LaCo4Ru (space group Cmmm), (010) surface / DFT-r2SCAN / specific surface energy 1.62 J/m2
tetragonal Nb5BaO8 (space group #83) / DFT-r2SCAN / mass per unit volume 6.71 g/cm^3 / signed distance to the hull of all other phases (positive above) -3 meV/atom / atomisation energy per atom 6.79 eV atom⁻¹ / density of states at the Fermi level 0.13 per eV per atom
monoclinic Cu2LaO4 (space group #15) / DFT-r2SCAN / mass per unit volume 6.51 g/cm^3 / signed distance to the hull of all other phases (positive above) -13 meV/atom
hexagonal ZnNaP (space group #194), type: half-Heusler / the RPA on a second structure type (on r²SCAN's orbitals) / relative total energy of the half-Heusler polymorph in the random-phase approximation 172 meV/atom / abs(ΔE_RPA) relative to the half-Heusler phase 172 meV/atom
orthorhombic AlN2O6F (space group #31) / r²SCAN+rVV10 / mass per unit volume 2.31 g/cm^3 / signed distance to the hull of all other phases (positive above) -1 meV/atom / atomisation energy per atom 4.36 eV atom⁻¹
rhombohedral tricalcium diphosphide (space group #167) / DFT-HSE06 / theoretical band gap Eg 2.19 eV
orthorhombic MnYC2 (space group #38) / DFT-r2SCAN / heat of formation -0.36 eV atom⁻¹
trigonal Tl2TeO6 (space group #150), gap: HSE06, wavelength: 589, thickness: 500 / r²SCAN+rVV10 with independent particles and HSE06's gap / difference in optical absorption threshold between polarizations 0.18 eV / absorption coefficient at 589 nm 2.56 per μm / theoretical maximum solar cell efficiency for a film 500 nm thick 18.0 % / IPA optical dielectric constant 5.02